First-principles data

formula	symmetry	system	functional	⁷⁵As nuclear quadrupole coupling constant [MHz]	Voronoi spin population of the atom [electrons]
zinc-blende GaAs	F-43m	O on As's site next to a vacancy of Ga, charge 0, spin 1, about Cs symmetry, nucleus: As with 4 Ga at 2.45 to 2.47 Å, 4.09 Å from the atom with the most spin, mean of 2 alike	PBEsol on HSE06 geometries	6.76	0.038